DFT results

Within r2SCAN+U, FeVO3 (R3c, rhombohedral) is found to have a maximum altermagnetic spin splitting of 0.15 eV, a mean altermagnetic spin-splitting energy ⟨ΔE⟩ of 0.040 eV and an altermagnetic (AM) stabilisation energy ΔE = min(E_non-AM) − min(EAM) of 21.6 meV per magnetic atom.

Within r2SCANh, bixbyite-type Zr2ON2 (Ibca, orthorhombic) is found to have a magnetic moment of 0.00 μB per atom.